AlBN2 in P-4m2, neutral Al-site vacancy, relative to the pure elements, supercell of 64 atoms; SevenNet-0 (machine-learned potential); E_f 6.59 eV
CsInI2 in P-3m1; DFT (PBEsol) (remark: doubtful: it includes the strain energy of another functional's geometry); enthalpy of formation -1.08 eV atom⁻¹
ZrS2 in Pca21; DFT (PBEsol) (remark: doubtful); ⟨ε_∞⟩ 13.47; long-wavelength index of refraction (isotropic average) 3.670 [lab value: ZrS2 (CdI2 type, P-3m1): electronic permittivity = 9.23 (in the basal plane, 298 K, infrared reflectance); ZrS2 (P-3m1): refractive index = 1.74 (at 589 nm, least principal value)]
Ca-La-Cd compound CaLaCd2 in Fm-3m, (110) slab, 8.1 Å thick; r2SCAN meta-GGA; density of states within about 0.2 eV of the Fermi energy 0.933 states/eV per atom
GaAlO3 in R-3, (11-20) surface, 9.8 Å film; PW91 (remark: doubtful: it includes the strain energy of another functional's geometry); surface energy γ 1.78 J/m^2
B2 AlPd; PW91; density of states within about 0.2 eV of the Fermi energy 0.313 states/eV per atom
cubic cadmium fluoride (111), 12.7 Å thick; r2SCAN meta-GGA; surface energy γ 0.48 J/m^2
Ru-Ni-Al compound RuNiAl2 in P4/mmm, (110) slab, 10.5 Å thick; PET-OMat-S (machine-learned potential); surface energy γ 1.88 J/m^2